r2SCAN+rVV10 run on freestanding (210)-oriented film of rocksalt MgO (Fm-3m, 16 cation layers thick), cell: 2×1, cell area: 39 Å², HF uptake: 2 per face per cell (remark: not checked against measurements) finished: surface stress σs parallel to the 8.37 Å side of the cell (+ tensile, − compressive) = 0.84 N/m, tension-positive surface stress at right angles to the cell's 8.37 Å side = -0.12 N/m, magnitude of the surface shear stress along the 8.37 Å cell edge = 0.00 N/m